With AM05, we obtain for Br substituting for S in MgHgS2 (space group I-42d) (1 in 16) (remark: doubtful: it includes the strain energy of another functional's geometry) a substitution energy of 0.67 eV.